Calculated properties

m-phase HfO2 (P21/c) containing yttrium at 6.25% and tantalum at 6.25% of all cations (fully relaxed Hf28Y2Ta2O64 supercell, one special quasi-random structure) was studied in r2SCAN+rVV10, where its monoclinic cell angle equals 99.2 deg and its unit-cell volume per cation site equals 34.43 Å3.
Within r2SCAN meta-GGA, an O atom (bonded to 2 In, 1 Ga and 1 Zn; 3.19 Å from the defect) at an O vacancy holding one H (charge +1; as H on metal; the missing O was bonded to 1 In, 1 Ga and 2 Zn; nearest metals In at 1.9 Å, Zn at 2.0 Å, Zn at 2.1 Å, Ga at 2.2 Å and Ga at 3.6 Å) in amorphous indium gallium zinc oxide with an atomic ratio of In:Ga:Zn = 2:1:1 (remark: not checked against measurements; a learned potential made the glass; without the cell's charged background, about 0.2 eV higher per unit of positive charge; with the core hole its sign may differ) is found to have an initial-state O 1s binding energy relative to the average for oxygen in the defect-free film of 0.41 eV and an initial-state contribution to the O 1s binding energy shift, referenced to the same atom with no defect present of 0.04 eV.
Within r2SCAN meta-GGA, a Zn atom (neighbours O at 1.91, 1.94, 2.05 and 2.08 Å; H at 1.99 Å; nearest metal In at 2.99 Å; 1.99 Å from the defect) at interstitial H (charge 0; as H on metal; nearest metals Zn at 2.0 Å, In at 2.2 Å, Zn at 2.6 Å, In at 2.8 Å and In at 3.1 Å) in amorphous indium gallium zinc oxide with an atomic ratio of In:Ga:Zn = 4:1:1 (remark: a learned potential made the glass; the structure isn't a minimum in HSE06; the isotropic part lacks core polarization; this form is never the stable one in HSE06) is found to have a ⁶⁷Zn Fermi contact coupling constant of -45.2 MHz, a principal value of A(⁶⁷Zn) with the smallest magnitude of -39.9 MHz, a principal ⁶⁷Zn HFCC (middle in magnitude) of -42.8 MHz and a largest-magnitude principal value of the ⁶⁷Zn hyperfine tensor of -52.8 MHz.
Within optB88-vdW//r2SCAN+rVV10, the reaction Hf(OiPr)4 → Hf(OiPr)3* + OiPr* (Hf(OiPr)4 = tetraisopropoxohafnium) at a full inhibitor layer of acetylacetone (enol) (bound by Hacac → C5H7O2* + ½ H2; 2.7 per nm²) on clean W(110) (A = 1.48 nm² per cell) (remark: not checked against measurements) is found to have an energy change of reaction from isolated reactants to adsorbed products of 0.76 eV.
Within HSE06 hybrid DFT, O on S's site in free-standing monolayer MoS2 (2H) under 4% biaxial tension (remark: a lower bound, as the guest's own compounds aren't counted; not checked against measurements) is found to have a neutral defect formation energy (Mo-rich, O from O2 gas) of -1.88 eV and a neutral defect formation energy (S-rich, O from O2 gas) of -0.49 eV.
Within r2SCAN+rVV10, AlMe2Cl on the clean, unpassivated ZrN(100) surface (undissociated, 0.73 molecules/nm²) is found to have an E_def(surface) of 0.24 eV, a molecular deformation energy on adsorption of 0.94 eV, a ΔE_int of the deformed adsorbate and slab of -4.10 eV and a non-local van der Waals contribution to the adsorption energy of -0.47 eV.
Within HSE06 on r2SCAN geometries, a Zn atom (neighbours O at 1.92, 1.94, 2.11, 2.14 and 2.26 Å; nearest metal Zn at 2.77 Å; 3.85 Å from the defect) at interstitial H (charge 0; as H on metal; nearest metals Zn at 1.7 Å, Zn at 1.7 Å, Ga at 2.7 Å, Zn at 3.1 Å and In at 3.2 Å) in amorphous indium gallium zinc oxide with an atomic ratio of In:Ga:Zn = 1:1:2 (remark: a learned potential made the glass; the structure isn't a minimum in HSE06; this form is never the stable one in HSE06) is found to have a s contribution to the local spin moment in the PAW sphere of -0.001 electrons, a p component of the local spin magnetization in the PAW sphere of 0.000 electrons and a net spin of d character in the atom's projector augmented-wave sphere of 0.004 electrons.
the gas-phase ion-pair formation e⁻ + Ti(C5Me5) → Ti⁺ + C5Me5⁻ + e⁻ was studied in B2GP-PLYP-D3(BJ)//ωB97X-D3(BJ) (remark: not checked against measurements; a ground state's spin is unsure), where its thermodynamic threshold energy at 0 K equals 8.82 eV.
Within r2SCAN+rVV10 on rescaled rev-vdW-DF2 geometries, As substituting for one Co atom at a depth of 0.1 Å in Co/Si-terminated CoSi(100) (remark: the same calculation in rev-vdW-DF2 missed its lab check on pure metals; the slab may have a lower magnetic state; the clean slab may be magnetic; metastable, as the impurity lies lower away from the site) is found to have an As_Co defect formation energy with chemical potentials from gas-phase AsH3 minus 3/2 H2 for As and the ferromagnetic elemental solid for Co of -0.38 eV.
Within rev-vdW-DF2//r2SCAN+rVV10, the reaction AsH3(g) + H* → AsH2* + H2(g) (exchange with a surface group; the molecule's H atom bonds to the surface group's H atom, and the rest of the molecule stays on the surface) at a surface P atom on H-covered 2×2 In0.5Ga0.5P(001) surface (one H adsorbed on each dimer, 1.28 nm² slab cell) (remark: not checked against measurements; one random arrangement of the alloy) is found to have a transition-state energy relative to the adsorbed state of 1.22 eV, a transition state energy with respect to the isolated reactants of 0.93 eV, a backward barrier from the adsorbed products of 0.69 eV and an overall energy barrier including desorption (largest rise from any state to a later one) of 1.22 eV.
Within r2SCAN ΔSCF on HSE06 geometries, the mean line of the regular Ge atoms inside the amorphous GeO2 in a stack of GeO2/Ge(001) (model 2) (remark: one small model of the interface; includes this model's interface dipole) is found to have a difference of the Ge 2p binding energy from that of gaseous GeH4 (the solid's counted from the valence band maximum of Ge, and the gas's from the vacuum level) of -5.26 eV.
Within HISS, the F_O defect in a-In-Ga-Zn-O with a cation ratio of In:Ga:Zn = 2:1:2 (mean value over the sites) (remark: a learned potential made the glass; not checked against measurements) is found to have a ΔE_rxn of O vacancy filling (½F2 reference, charge +2 → +1, EF = EC, negative when favored) of -5.08 eV.
Within transition-state theory on optB88-vdW//r2SCAN+rVV10 (no better than guessing on published processes), the initial uptake of methylsilane with no inhibitor on unpassivated Ge(100) with a p(2×2) asymmetric-dimer structure compared to a-SiO2 with 4.1 OH sites per square nanometer (p_precursor = 10 Pa) (remark: r2SCAN+rVV10 missed its lab check on sticking probabilities; first steps on ideal surfaces, not a film's selectivity; one patch of a glass that a learned potential made; the limits are for a further step that takes 1 s or no time; the slab has a lower form; this approach missed its lab check on selectivity) is found to have a lower bound on log10 of the ratio of the uptake rate on bare Ge to that on SiO2 at 400 °C of 3.7, a lower bound on log10 of the ratio of the uptake rate on bare Ge to that on SiO2 at 500 °C of 1.7, a lower bound on log10 of the ratio of the uptake rate on bare Ge to that on SiO2 at 600 °C of 0.2, an upper limit on the base-10 logarithm of the ratio of precursor uptake rates on bare germanium versus SiO2 at 400 °C of 4.7, an upper limit on the base-10 logarithm of the ratio of precursor uptake rates on bare germanium versus SiO2 at 500 °C of 4.3 and an upper limit on the base-10 logarithm of the ratio of precursor uptake rates on bare germanium versus SiO2 at 600 °C of 3.9.
An isolated [100] wire in vacuum, 0.43 nm in diameter, of rhodium silicide in Pnma, no. 62 (6 atoms/cell, cell formula Rh3Si3) was studied in RPBE on rescaled r2SCAN geometries (remark: partly reconstructed from the ideal cut), where its N(EF) equals 0.372 states/(eV atom).
a pseudomorphic Ir film on the bare ZrN(100) surface was studied in rev-vdW-DF2 (remark: the same calculation in r2SCAN+rVV10 missed its lab check on wetting), where its ΔEf (ML 1) per atom vs. unstrained bulk metal, negative for wetting equals 1.52 eV, its change in surface energy on adding the first monolayer, relative to the bulk metal equals 2.33 J/m^2 and its monolayer binding energy per adatom, relative to atoms in vacuum, for the first ML (> 0 if bound) equals 6.19 eV.
Within r2SCAN meta-GGA, a Ga atom (bonded to 4 O; 3.30 Å from the defect) at interstitial H (charge -1; as a hydroxyl; nearest metals Zn at 2.4 Å, In at 2.5 Å, In at 2.6 Å, In at 2.9 Å and In at 3.1 Å) in amorphous indium gallium zinc oxide with an atomic ratio of In:Ga:Zn = 5:1:3 (remark: not checked against measurements; a learned potential made the glass; it may ionize in a larger cell; metals trap two of the electrons, and in HSE06 such forms are almost never as stable as charge +1; includes a lasting rearrangement of the glass; without the cell's charged background, about 0.2 eV higher per unit of positive charge; with the core hole its sign may differ) is found to have an initial-state Ga 1s binding energy relative to the average for gallium in the defect-free film of -0.16 eV and an initial-state contribution to the Ga 1s binding energy shift, referenced to the same atom with no defect present of 0.27 eV.
An interstitial N atom (N_i) in gallium(III) arsenide (defect charge of -1) was studied in HSE06 hybrid DFT (remark: from a small supercell, whose images affect the defect strongly; rough, as an atom is too loosely held to be harmonic), where its radial force constant of the shortest N–As pair equals 19.1 eV/Å², its radial force constant of the shortest N–Ga pair equals 14.7 eV/Å² and its N–Ga stretching force constant for the 2nd nearest Ga atom equals 13.5 eV/Å².
AlMe2(OiPr) adsorbed on bare rutile SnO2(110) (coverage 0.78 per nm², intact) was studied in HSE06-D3//r2SCAN+rVV10 (remark: not checked against measurements; the gap nearly closes, so it's sensitive to the cell and method; depends on the slab's thickness; counts from the monomer, though the vapour can be largely dimers; at best metastable, as a reacted form is lower in r2SCAN+rVV10), where its ΔE_ads (negative means binding) equals -3.60 eV.
substitutional Ru on the Ni site in amorphous Ni50Zr50 (averaged over the different sites) was studied in PBEsol on r2SCAN geometries (remark: not checked against measurements; a learned potential made the glass; only 1 site gave a value; sites were chosen for an easy hop of the host's atom), where its Eb(solute–V_Ni), neighbouring pair, positive for attraction equals -0.08 eV and its migration barrier into a neighboring Ni vacancy equals 0.56 eV.
Within ωB97M-V/SMD//B3LYP-D4, the Si-N bond-breaking reaction in wet etching of silicon nitride (modeled as a Si(NHSiH3)2(OH)-NHSiH3 cluster) by aqueous HF2⁻ with NH4⁺ (3 additional explicit water molecules, 1 M preassociated etchant, associative pathway) (remark: this method missed its lab check) is found to have an Eel(reactant complex) − Eel(separated reactants) of -28.2 kJ mol⁻¹, an electronic energy of the first transition state (Si-F bond formation) relative to the separated reactants of -17.6 kJ mol⁻¹, an electronic energy ΔE of the addition intermediate referenced to the free reactants of -83.1 kJ mol⁻¹, an electronic energy of the second transition state (Si–N bond breaking) with respect to the isolated reactants of -61.2 kJ mol⁻¹ and a ΔE_elec of the product complex vs. separated reactants of -108.8 kJ mol⁻¹.
The reaction [C4H7O2]* + HfCl4 → Cl* + [C4H7O2]HfCl3 at a full inhibitor layer of butanoic acid (bound by nPrCOOH + OH* → C4H7O2* + H2O; 3.4 per nm²), less one molecule per cell, on amorphous SiO2 surface bearing 4.1 OH groups per nm² (A = 1.45 nm² per cell) was studied in HSE06-D3(BJ)//r2SCAN+rVV10 (remark: not checked against measurements; one patch of a glass that a learned potential made; the separated products may be too high; the slab has a lower form), where its ΔEr for non-interacting reactants going to non-interacting products equals 0.55 eV.
Within r2SCAN ΔSCF on HSE06 geometries, a Si atom (bonded to 2 O at 1.64 to 1.66 Å and 2 Si at 2.30 to 2.33 Å; bonded to the added O; 0.7 Å into the Si from the Si/SiO2 interface at the channel's upper face) at a Si dangling bond (backed by two Si and one O) with added OH (charge 0; 0.2 Å into the amorphous SiO2 from the Si/SiO2 interface at the channel's upper face) in a stack of HfO2/SiO2 (IL)/Si(001) (remark: atoms' shifts narrowly missed their lab check; one small model of the interface; the frozen core made Si's shifts 12% too large in test molecules) is found to have a Si 2p core-level shift (CLS) referenced to the same atom in the defect-free cell of 0.51 eV.
Within r2SCAN meta-GGA, a substitutional Os impurity at the Hf site (OsHf) in monoclinic hafnia (total spin moment of 1 μB in the -1 charge state and 0 μB in the -2 charge state) (remark: the carrier changes its orbital on the way; the host also self-traps holes; such barriers missed their lab check, and real ones can be far lower) is found to have a non-radiative hole-capture barrier by Marcus theory, starting from charge state -2 of 1.95 eV.
an N vacancy with added S near the interface of SiO2 on Si3N4 (z = 1.1 Å into amorphous SiO2, with z = 0 at interface 1) was studied in HSE06 hybrid DFT (remark: one site in one model), where its integrated spin density in charge state -1 equals 0.00 μ_B, its closest-neighbor bond length of the S atom, to Si, charge state -1 equals 2.067 angstrom and its IAO charge of the S atom, charge state -1 equals -0.43 e.